Relaxed structures from a DFT study of interstitial H near the interface of monoclinic ZrO2(001) on amorphous SiO2

They can include metastable forms and reference structures, such as a clean host or a free molecule. Learned potentials proposed many of the starting structures, and made any amorphous part.

A periodic cell (HO178Si39Zr50, net moment 1 μB), relaxed in r2SCAN:
268
Lattice="11.5549 0 0 0.1303 11.6515 0 0 0 26.6745" pbc="T T T"
O 0.547 4.12 0.037
O 10.593 1.851 0.089
O 2.895 8.708 0.074
O 8.016 8.916 0.096
O 3.475 11.415 0.05
O 1.175 6.805 0.187
O 6.207 4.193 0.293
O 2.79 2.294 0.481
O 9.745 5.348 0.534
O 0.593 9.387 0.477
O 7.5 0.274 0.601
Zr 5.729 11.489 0.66
O 5.476 7.068 0.762
Zr 3.546 6.823 0.976
Zr 10.082 9.081 0.972
Zr 0.796 2.252 1.227
Zr 7.824 4.524 1.222
Zr 9.189 0.79 1.386
Zr 4.766 3.212 1.376
Zr 2.428 10.181 1.535
Zr 0.141 5.632 1.579
Zr 6.87 8.042 1.659
O 1.203 0.32 1.775
O 8.38 2.713 1.805
O 3.654 4.921 1.758
O 5.919 9.81 1.887
O 10.745 7.426 2.019
O 5.503 1.462 2.356
O 10.197 10.782 2.399
O 0.91 3.812 2.546
O 7.8 6.212 2.459
O 3.311 8.442 2.569
O 10.901 1.755 2.749
O 8.689 8.727 2.724
O 6.344 4.042 2.828
O 1.734 6.323 2.807
O 3.898 11.054 2.768
O 3.54 2.863 3.224
O 10.405 5.161 3.233
O 8.179 0.558 3.275
O 1.242 9.813 3.26
O 5.922 7.638 3.496
Zr 0.211 0.004 3.672
Zr 7.198 2.315 3.704
Zr 2.644 4.648 3.722
Zr 9.573 7.03 3.729
Zr 4.878 9.429 3.759
Zr 3.999 1.063 4.025
Zr 1.785 8.007 4.133
Zr 8.735 10.391 4.095
Zr 10.938 3.386 4.162
Zr 6.368 5.734 4.174
O 1.949 0.773 4.429
O 8.926 3.046 4.531
O 4.361 5.412 4.499
O 6.713 10.097 4.481
O 11.324 7.593 4.595
O 5.892 1.331 5.044
O 1.301 3.666 5.118
O 8.272 5.979 5.132
O 10.617 10.643 5.057
O 3.663 8.319 5.173
O 11.242 1.478 5.365
O 6.659 3.808 5.412
O 2.087 6.121 5.437
O 9.034 8.451 5.399
O 4.417 10.81 5.366
O 3.607 2.085 5.913
O 1.363 9.069 5.923
O 8.336 11.42 5.932
O 10.567 4.436 5.977
O 5.995 6.658 6.071
Zr 1.597 1.744 6.323
Zr 6.33 11.046 6.328
Zr 8.539 4.085 6.387
Zr 3.954 6.403 6.415
Zr 10.937 8.682 6.381
Zr 9.969 0.419 6.728
Zr 5.345 2.769 6.734
Zr 0.768 5.103 6.809
Zr 7.753 7.404 6.811
Zr 3.125 9.73 6.766
O 6.783 9.202 7.143
O 2.17 11.543 7.084
O 9.057 2.265 7.185
O 4.41 4.575 7.187
O 11.42 6.916 7.284
O 6.236 1.063 7.685
O 1.642 3.387 7.744
O 10.947 10.367 7.671
O 8.623 5.705 7.805
O 4.019 8.026 7.8
O 0.098 1.287 7.994
O 7.07 3.646 8.037
O 4.821 10.596 7.971
O 2.463 5.956 8.084
O 9.427 8.249 8.079
O 8.854 0.074 8.543
O 1.988 9.361 8.53
O 4.275 2.442 8.568
O 11.208 4.738 8.661
O 6.691 7.085 8.725
Zr 1.088 11.199 8.934
Zr 7.965 1.888 8.957
Zr 3.335 4.241 9.031
Zr 5.702 8.88 8.997
Zr 10.301 6.569 9.132
Zr 4.719 0.604 9.322
Zr 0.141 2.919 9.415
Zr 9.436 9.918 9.389
Zr 7.14 5.25 9.477
Zr 2.498 7.618 9.494
O 2.715 0.226 9.73
O 7.444 9.59 9.789
O 5.128 4.915 9.929
O 9.702 2.425 9.951
O 0.523 7.149 9.985
O 11.316 10.21 10.248
O 6.614 0.848 10.299
O 2.009 3.2 10.353
O 4.429 7.802 10.444
O 9.003 5.427 10.461
O 0.453 0.991 10.607
O 7.385 3.315 10.591
O 5.174 10.31 10.572
O 2.846 5.638 10.694
O 9.757 7.974 10.799
O 4.328 1.644 11.117
O 2.101 8.941 11.15
O 9.012 11.065 11.18
O 11.316 3.912 11.315
Zr 2.309 1.215 11.6
O 6.736 6.18 11.598
Zr 9.265 3.656 11.665
Zr 4.73 5.965 11.707
Zr 7.101 10.545 11.674
Zr 6.153 2.22 11.844
Zr 0.096 8.334 11.777
Zr 10.801 11.648 11.895
Zr 3.854 9.548 11.956
Zr 1.545 4.637 12.091
O 3.042 11.244 12.423
Zr 8.466 7.095 12.46
O 7.58 8.837 12.452
O 5.011 3.872 12.573
O 1.465 6.952 12.626
O 11.038 9.927 12.759
O 9.677 1.67 12.907
O 2.541 2.916 12.921
O 7.238 0.692 12.951
O 7.641 3.104 13.121
O 4.001 7.794 13.081
O 0.678 0.643 13.22
O 9.42 4.977 13.171
O 5.488 10.61 13.153
O 10.559 7.124 13.263
O 3.288 5.462 13.351
Si 4.001 3.103 13.614
O 4.761 1.592 13.677
Si 8.27 1.731 13.726
O 0.463 4.84 13.716
Si 2.711 6.954 13.655
Si 10.657 5.634 14.011
Si 5.03 0.047 14.305
O 1.565 9.892 14.319
O 8.159 7.007 14.458
Si 0.817 11.37 14.535
O 3.897 3.553 15.118
O 2.268 7.472 15.131
O 3.926 11.104 15.125
O 10.861 11.115 15.118
O 8.19 1.698 15.351
O 6.122 0.257 15.465
O 10.477 5.421 15.609
Si 1.589 8.872 15.6
O 9.031 9.209 15.64
O 1.512 0.383 15.783
Si 8.324 7.747 15.867
O 11.599 8.745 16.049
Si 10.422 9.88 16.086
Si 6.877 1.398 16.308
Si 2.911 11.192 16.362
O 5.98 2.75 16.518
O 6.866 7.913 16.524
Si 4.588 3.603 16.563
O 2.452 9.667 16.735
O 4.76 5.176 16.875
Si 10.366 5.915 17.142
O 9.165 6.992 17.062
O 3.43 0.308 17.614
O 3.493 2.971 17.561
O 0.21 6.595 17.596
O 10.302 10.466 17.572
O 4.639 7.755 17.719
O 7.202 0.782 17.766
Si 6.143 8.38 17.873
Si 4.24 6.203 18.023
O 6.363 9.973 17.957
O 10.115 4.762 18.298
O 2.663 6.077 18.263
Si 3.072 1.677 18.416
O 1.497 1.664 18.744
Si 1.215 6.456 18.848
Si 7.063 11.178 18.785
Si 10.12 10.73 19.141
O 5.04 5.724 19.343
O 6.705 7.769 19.282
O 8.516 10.815 19.432
O 10.774 0.435 19.529
O 3.987 1.734 19.729
O 1.299 7.845 19.652
Si 10.81 4.448 19.763
O 0.636 5.299 19.822
Si 0.377 1.495 19.908
O 5.978 11.486 19.944
O 11.167 2.903 20.032
O 10.82 9.53 19.983
Si 6.206 6.496 20.144
O 7.452 5.515 20.393
Si 0.715 9.045 20.535
O 1.813 10.25 20.494
Si 4.829 0.802 20.737
O 9.858 4.87 21.007
O 1.173 1.024 21.264
O 3.678 0.012 21.603
O 5.832 1.758 21.556
Si 8.385 5.031 21.62
O 5.535 6.881 21.58
Si 2.201 11.354 21.635
H 8.37 8.944 21.681
O 5.271 4.256 22.05
O 0.552 8.59 22.087
O 7.783 3.607 22.184
Si 6.272 3.036 22.417
Si 5.087 5.753 22.654
O 8.357 6.187 22.781
O 1.729 10.708 23.07
O 3.588 5.875 23.18
Si 0.76 9.428 23.455
O 6.079 2.512 23.946
O 6.051 5.879 23.951
O 10.884 9.907 24.013
Si 7.458 6.634 24.072
O 7.208 8.21 24.311
O 10.208 0.703 24.382
O 1.708 4.728 24.397
O 11.346 2.995 24.459
O 8.374 10.477 24.534
O 3.549 1.447 24.62
Si 3.225 5.202 24.619
O 1.352 8.479 24.625
O 10.78 5.514 24.804
Si 9.898 10.857 24.849
Si 4.821 2.451 24.941
O 4.146 3.911 24.988
Si 0.333 4.382 25.104
Si 11.191 1.615 25.244
Si 7.365 9.477 25.33
O 8.212 6.059 25.397
O 1.133 1.05 25.684
O 6.026 10.263 25.748
O 3.457 6.238 25.784
Si 9.772 6.247 25.831
Si 2.764 1.09 26.001
O 10.216 7.763 26.049
Si 1.395 8.288 26.226
O 5.255 1.849 26.4
O 10.05 10.854 26.469

A periodic cell (HO178Si39Zr50, charge -1), relaxed in r2SCAN:
268
Lattice="11.5549 0 0 0.1303 11.6515 0 0 0 26.6745" pbc="T T T"
O 10.596 1.817 0.119
O 0.515 4.094 0.074
O 2.899 8.675 0.108
O 8.011 8.9 0.127
O 3.462 11.391 0.055
O 1.132 6.807 0.179
O 6.219 4.159 0.3
O 2.795 2.267 0.491
O 0.603 9.388 0.487
O 7.508 0.245 0.637
O 9.766 5.354 0.571
Zr 5.732 11.474 0.677
O 5.466 7.034 0.83
Zr 10.086 9.076 0.987
Zr 3.531 6.808 1.05
Zr 0.803 2.244 1.247
Zr 7.831 4.523 1.225
Zr 9.194 0.78 1.408
Zr 4.775 3.193 1.37
Zr 0.151 5.63 1.596
Zr 2.435 10.172 1.551
Zr 6.877 8.026 1.681
O 1.21 0.31 1.79
O 8.394 2.714 1.81
O 3.669 4.888 1.788
O 5.921 9.789 1.902
O 10.759 7.427 2.036
O 5.522 1.461 2.367
O 10.21 10.778 2.417
O 7.819 6.204 2.477
O 0.933 3.808 2.567
O 3.328 8.451 2.603
O 8.7 8.726 2.74
O 10.918 1.754 2.77
O 6.36 4.044 2.834
O 1.781 6.329 2.796
O 3.917 11.057 2.772
O 3.557 2.849 3.243
O 8.205 0.567 3.304
O 10.438 5.168 3.262
O 1.256 9.81 3.278
O 5.954 7.643 3.538
Zr 0.231 0.003 3.691
Zr 7.215 2.323 3.715
Zr 2.668 4.637 3.735
Zr 9.591 7.034 3.744
Zr 4.899 9.431 3.776
Zr 4.021 1.056 4.041
Zr 8.754 10.39 4.112
Zr 10.961 3.385 4.183
Zr 6.39 5.728 4.191
Zr 1.807 8.006 4.156
O 1.969 0.77 4.444
O 8.946 3.059 4.535
O 4.381 5.418 4.505
O 6.733 10.117 4.483
O 11.345 7.598 4.604
O 5.916 1.332 5.056
O 1.327 3.662 5.139
O 8.296 5.98 5.147
O 10.641 10.642 5.074
O 3.687 8.316 5.195
O 11.265 1.479 5.381
O 6.679 3.808 5.419
O 2.105 6.121 5.439
O 9.053 8.454 5.404
O 4.436 10.812 5.375
O 3.632 2.075 5.932
O 1.388 9.069 5.94
O 10.592 4.429 5.998
O 8.363 11.405 5.958
O 6.019 6.636 6.097
Zr 1.621 1.745 6.341
Zr 6.352 11.051 6.342
Zr 8.561 4.088 6.4
Zr 3.975 6.404 6.427
Zr 10.956 8.688 6.392
Zr 9.995 0.42 6.75
Zr 5.371 2.768 6.75
Zr 0.795 5.102 6.827
Zr 7.776 7.404 6.823
Zr 3.151 9.732 6.786
O 6.786 9.193 7.128
O 2.196 11.545 7.095
O 9.076 2.264 7.183
O 4.423 4.568 7.184
O 11.441 6.916 7.282
O 6.265 1.063 7.696
O 10.979 10.367 7.689
O 1.674 3.386 7.764
O 8.655 5.705 7.816
O 4.048 8.026 7.814
O 0.128 1.292 8.01
O 7.096 3.649 8.045
O 4.845 10.603 7.979
O 2.49 5.961 8.085
O 9.451 8.258 8.07
O 2.025 9.372 8.544
O 8.903 0.093 8.563
O 4.313 2.449 8.588
O 11.249 4.747 8.678
O 6.738 7.101 8.741
Zr 7.997 1.897 8.97
Zr 3.365 4.247 9.042
Zr 5.736 8.889 9.008
Zr 1.126 11.212 8.956
Zr 10.332 6.58 9.134
Zr 4.749 0.608 9.342
Zr 0.179 2.924 9.44
Zr 9.478 9.92 9.404
Zr 7.173 5.258 9.495
Zr 2.537 7.625 9.509
O 2.745 0.248 9.742
O 7.472 9.644 9.751
O 9.735 2.446 9.946
O 5.156 4.931 9.913
O 0.557 7.165 9.975
O 6.65 0.86 10.307
O 11.364 10.226 10.264
O 2.054 3.204 10.381
O 9.046 5.448 10.473
O 4.471 7.809 10.452
O 0.488 1.006 10.629
O 7.422 3.324 10.605
O 5.203 10.32 10.575
O 2.88 5.645 10.69
O 9.794 8.014 10.763
O 4.368 1.632 11.143
O 2.147 8.95 11.156
O 9.056 11.062 11.194
O 11.355 3.905 11.33
Zr 2.346 1.234 11.637
O 6.765 6.159 11.571
Zr 9.303 3.655 11.684
Zr 4.761 5.972 11.707
Zr 7.131 10.564 11.675
Zr 0.137 8.347 11.771
Zr 10.712 0 11.922
Zr 6.192 2.223 11.865
Zr 3.901 9.558 11.977
Zr 1.588 4.643 12.115
Zr 8.496 7.095 12.421
O 7.557 8.822 12.369
O 3.067 11.247 12.425
O 5.049 3.881 12.544
O 1.505 6.948 12.599
O 11.079 9.929 12.771
O 9.714 1.683 12.906
O 7.285 0.696 12.953
O 2.6 2.934 12.976
O 7.678 3.104 13.141
O 4.032 7.796 13.081
O 0.73 0.669 13.234
O 9.455 4.979 13.168
O 10.601 7.125 13.203
O 5.513 10.641 13.152
O 3.319 5.471 13.34
Si 4.075 3.14 13.646
Si 2.737 6.962 13.649
O 4.805 1.613 13.718
Si 8.312 1.73 13.745
O 0.489 4.856 13.719
Si 10.684 5.661 14.004
Si 5.077 0.052 14.339
O 1.608 9.917 14.319
O 8.202 7.044 14.364
Si 0.876 11.4 14.558
O 4.116 3.71 15.108
O 2.252 7.473 15.105
O 10.915 11.179 15.126
O 3.978 11.113 15.165
O 8.257 1.677 15.362
O 6.198 0.237 15.464
O 9.065 9.299 15.451
O 10.503 5.483 15.595
Si 1.592 8.876 15.588
O 1.58 0.389 15.806
Si 8.259 7.886 15.75
O 11.597 8.783 16.009
Si 10.416 9.918 16.043
Si 6.958 1.348 16.345
O 6.787 8.146 16.256
Si 2.95 11.154 16.396
O 6.056 2.691 16.563
Si 4.686 3.574 16.61
O 2.462 9.635 16.733
O 9.179 7.154 16.924
O 4.871 5.061 17.148
Si 10.335 6.046 17.105
O 3.49 2.836 17.396
O 10.233 10.443 17.549
O 0.187 6.69 17.595
O 4.739 7.688 17.647
O 3.408 0.215 17.703
O 7.298 0.72 17.78
Si 6.334 8.184 17.931
O 6.683 9.836 17.949
Si 4.272 6.228 18.125
H 7.134 6.933 18.135
O 10.057 4.877 18.245
O 2.654 6.081 18.206
Si 3.083 1.653 18.391
O 1.516 1.74 18.735
Si 1.224 6.483 18.817
Si 7.145 11.092 18.799
Si 10.147 10.747 19.129
O 10.833 0.454 19.449
O 8.589 10.877 19.549
O 4.878 5.907 19.589
O 4.027 1.78 19.679
Si 10.742 4.513 19.705
O 1.354 7.852 19.66
O 6.191 8.233 19.708
O 0.585 5.341 19.783
Si 0.371 1.559 19.869
O 5.979 11.479 19.872
O 11.115 2.956 19.965
O 10.877 9.548 19.952
Si 6.014 6.795 20.347
O 7.335 5.833 20.491
Si 0.763 9.064 20.517
O 1.838 10.287 20.479
Si 4.856 0.809 20.669
O 9.747 4.934 20.92
O 1.157 1.073 21.236
O 5.847 1.766 21.51
O 3.678 0.071 21.559
Si 8.294 5.154 21.582
Si 2.205 11.408 21.603
O 5.438 6.954 21.869
O 7.697 3.697 22.093
O 5.166 4.245 22.104
O 0.596 8.62 22.079
Si 6.228 3.056 22.379
Si 5.036 5.714 22.786
O 8.361 6.178 22.871
O 1.734 10.762 23.051
O 3.541 5.832 23.32
Si 0.794 9.461 23.442
O 6.065 2.497 23.915
O 10.909 9.908 24.015
O 6.052 5.744 24.062
Si 7.422 6.572 24.141
O 10.176 0.681 24.407
O 7.142 8.145 24.385
O 11.27 2.979 24.495
O 1.695 4.62 24.467
O 8.38 10.401 24.539
O 3.555 1.411 24.627
O 1.387 8.523 24.631
Si 3.195 5.123 24.725
O 10.777 5.511 24.834
Si 4.837 2.406 24.942
Si 9.895 10.82 24.855
O 4.143 3.852 25.09
Si 0.291 4.349 25.141
Si 11.167 1.587 25.264
Si 7.353 9.435 25.353
O 8.2 6.034 25.481
O 1.126 1.047 25.683
O 6.031 10.254 25.77
O 3.412 6.154 25.896
Si 9.77 6.247 25.863
Si 2.758 1.069 26.003
O 10.201 7.769 26.057
Si 1.399 8.288 26.229
O 5.28 1.801 26.399
O 10.045 10.83 26.477

A periodic cell (HO178Si39Zr50, charge +1), relaxed in r2SCAN:
268
Lattice="11.5549 0 0 0.1303 11.6515 0 0 0 26.6745" pbc="T T T"
O 0.605 4.081 0.05
O 10.642 1.808 0.096
O 2.945 8.672 0.059
O 8.062 8.863 0.092
O 3.52 11.372 0.061
O 1.246 6.76 0.204
O 6.225 4.154 0.298
O 2.833 2.255 0.471
O 0.64 9.339 0.477
O 7.557 0.231 0.599
O 9.798 5.307 0.562
Zr 5.788 11.446 0.614
O 5.538 7.032 0.75
Zr 3.608 6.789 0.937
Zr 10.12 9.054 0.971
Zr 0.838 2.226 1.242
Zr 7.841 4.51 1.224
Zr 9.228 0.779 1.397
Zr 4.782 3.176 1.369
Zr 2.459 10.143 1.536
Zr 0.179 5.604 1.596
Zr 6.9 8.033 1.669
O 1.236 0.293 1.785
O 8.405 2.701 1.81
O 3.672 4.905 1.76
O 5.922 9.79 1.873
O 10.78 7.405 2.032
O 5.522 1.443 2.358
O 10.22 10.768 2.4
O 7.826 6.197 2.468
O 0.929 3.788 2.563
O 3.328 8.409 2.566
O 8.715 8.718 2.727
O 10.93 1.737 2.764
O 6.363 4.032 2.834
O 3.895 11.027 2.8
O 1.733 6.293 2.858
O 3.546 2.843 3.216
O 8.209 0.557 3.288
O 10.43 5.151 3.257
O 1.258 9.791 3.265
O 5.944 7.63 3.504
Zr 7.211 2.305 3.708
Zr 2.664 4.63 3.736
Zr 9.594 7.018 3.731
Zr 0.367 11.636 3.68
Zr 4.888 9.417 3.765
Zr 4.008 1.048 4.026
Zr 1.797 7.992 4.14
Zr 8.746 10.385 4.1
Zr 10.948 3.376 4.176
Zr 6.378 5.724 4.18
O 1.955 0.775 4.448
O 4.369 5.409 4.516
O 6.72 10.118 4.474
O 8.933 3.048 4.551
O 11.33 7.591 4.62
O 5.896 1.334 5.053
O 1.306 3.671 5.14
O 8.28 5.984 5.147
O 10.626 10.645 5.071
O 3.666 8.323 5.179
O 11.25 1.484 5.392
O 6.662 3.814 5.427
O 9.033 8.458 5.399
O 4.419 10.812 5.375
O 2.096 6.124 5.483
O 3.609 2.096 5.917
O 1.365 9.077 5.939
O 10.572 4.444 6.003
O 8.345 11.419 5.958
O 6.001 6.647 6.088
Zr 1.602 1.764 6.337
Zr 6.328 11.069 6.327
Zr 8.538 4.109 6.396
Zr 3.962 6.408 6.436
Zr 10.935 8.707 6.379
Zr 9.966 0.448 6.742
Zr 5.335 2.793 6.743
Zr 0.764 5.12 6.828
Zr 7.75 7.424 6.809
Zr 3.12 9.747 6.764
O 6.739 9.201 7.115
O 2.153 11.559 7.099
O 9.054 2.297 7.211
O 4.387 4.586 7.215
O 11.42 6.939 7.311
O 6.232 1.092 7.701
O 10.942 10.396 7.694
O 1.626 3.413 7.779
O 8.616 5.726 7.838
O 4.006 8.049 7.803
O 0.095 1.33 8.037
O 4.807 10.633 7.969
O 7.053 3.674 8.058
O 2.456 5.971 8.148
O 9.418 8.285 8.068
O 8.887 0.143 8.583
O 4.245 2.463 8.576
O 1.992 9.393 8.561
O 11.195 4.769 8.715
O 6.687 7.123 8.747
Zr 1.084 11.235 8.949
Zr 7.964 1.933 8.973
Zr 5.682 8.911 8.982
Zr 3.291 4.246 9.075
Zr 10.293 6.607 9.122
Zr 4.701 0.635 9.317
Zr 9.443 9.954 9.384
Zr 0.128 2.951 9.455
Zr 7.088 5.282 9.487
Zr 2.474 7.646 9.501
O 2.693 0.288 9.739
O 7.425 9.71 9.702
O 5.066 4.944 9.942
O 9.687 2.523 10.008
O 0.5 7.184 10.018
O 6.591 0.9 10.312
O 11.328 10.241 10.283
O 1.956 3.236 10.416
O 4.394 7.825 10.449
O 8.962 5.527 10.543
O 7.367 3.372 10.62
O 5.142 10.343 10.552
O 0.432 1.035 10.655
O 2.772 5.639 10.817
O 9.733 8.059 10.757
O 4.302 1.702 11.126
O 2.085 8.935 11.196
O 9.015 11.079 11.202
O 11.286 4.01 11.464
O 6.663 6.182 11.544
Zr 2.296 1.258 11.621
Zr 7.073 10.62 11.611
Zr 9.23 3.722 11.723
Zr 4.657 5.982 11.739
Zr 0.093 8.402 11.776
Zr 10.668 0.027 11.928
Zr 6.121 2.278 11.851
Zr 3.858 9.561 11.957
Zr 1.459 4.714 12.267
Zr 8.386 7.138 12.253
O 7.451 8.84 12.276
O 3.008 11.251 12.393
O 4.969 3.924 12.618
O 1.399 6.987 12.755
O 11.051 9.964 12.803
O 7.215 0.731 12.939
O 9.665 1.712 12.905
O 2.49 2.965 12.987
O 7.623 3.137 13.149
O 3.981 7.785 13.077
O 5.481 10.64 13.122
O 10.43 7.25 13.239
O 0.659 0.648 13.295
O 9.336 5.037 13.293
O 3.224 5.473 13.464
O 4.767 1.632 13.661
Si 8.257 1.75 13.717
Si 3.971 3.131 13.652
Si 2.701 6.988 13.729
O 0.317 5.022 14.043
Si 10.511 5.836 14.052
O 7.904 7.067 14.249
Si 5.049 0.085 14.27
O 1.588 9.885 14.398
Si 0.827 11.359 14.598
O 3.912 11.187 15.061
O 3.876 3.477 15.186
O 2.385 7.516 15.227
O 10.895 11.039 15.214
O 8.224 1.675 15.338
O 6.143 0.236 15.441
Si 8.557 7.498 15.605
O 9.284 8.929 15.592
Si 1.724 8.913 15.707
O 9.909 6.236 15.794
O 1.516 0.384 15.851
Si 10.523 9.787 16.176
Si 6.922 1.353 16.297
O 0.224 8.751 16.286
Si 2.988 11.27 16.364
O 6.041 2.71 16.518
Si 4.673 3.594 16.571
O 4.905 5.178 16.767
O 7.529 7.405 16.835
O 2.632 9.729 16.785
Si 10.529 6.045 17.436
O 0.562 6.27 17.391
O 3.588 0.422 17.544
O 5.071 7.694 17.626
O 10.167 10.372 17.614
O 7.284 0.709 17.732
O 3.639 3.08 17.691
Si 6.596 8.195 17.91
O 6.842 9.781 17.869
Si 4.516 6.194 17.963
O 9.848 7.305 18.184
O 10.256 4.698 18.328
O 2.955 6.196 18.328
Si 3.227 1.723 18.45
O 1.651 1.681 18.753
Si 1.43 6.373 18.782
H 9.105 7.173 18.785
Si 7.224 11.102 18.758
O 5.331 5.634 19.238
Si 10.196 10.727 19.181
O 10.943 0.406 19.416
O 7 7.671 19.405
O 1.241 7.786 19.521
O 8.624 10.913 19.568
O 4.132 1.685 19.766
Si 10.989 4.378 19.807
O 0.828 5.222 19.763
O 6.004 11.322 19.801
Si 0.531 1.435 19.897
O 10.898 9.549 20.04
O 11.318 2.837 20.083
Si 6.411 6.362 20.175
O 7.653 5.378 20.415
Si 0.786 8.97 20.508
O 1.943 10.121 20.46
Si 4.967 0.673 20.7
O 10.043 4.81 21.056
O 1.309 0.901 21.233
O 6.037 1.579 21.51
O 5.653 6.717 21.561
Si 2.334 11.226 21.603
O 3.943 11.537 21.564
Si 8.553 4.905 21.677
O 5.41 4.101 22.005
O 0.65 8.488 22.056
O 7.928 3.476 22.208
Si 6.409 2.879 22.393
Si 5.194 5.586 22.635
O 8.467 6.075 22.817
O 1.85 10.591 23.035
O 3.686 5.727 23.131
Si 0.842 9.341 23.427
O 6.133 2.38 23.916
O 6.146 5.742 23.935
O 10.975 9.872 23.963
Si 7.53 6.534 24.087
O 7.263 8.11 24.307
O 10.255 0.654 24.38
O 1.768 4.676 24.399
O 11.401 2.948 24.471
O 8.456 10.373 24.501
O 3.594 1.377 24.618
Si 3.297 5.126 24.598
O 1.394 8.398 24.62
O 10.838 5.465 24.822
Si 9.972 10.791 24.824
Si 4.878 2.369 24.922
O 4.218 3.835 24.966
Si 0.394 4.334 25.116
Si 11.236 1.563 25.249
Si 7.431 9.398 25.308
O 8.267 5.981 25.43
O 1.176 0.989 25.682
O 3.536 6.184 25.744
O 6.101 10.211 25.714
Si 9.83 6.195 25.853
Si 2.803 1.04 26.001
O 10.266 7.714 26.056
Si 1.442 8.241 26.226
O 5.309 1.795 26.391
O 10.11 10.793 26.445
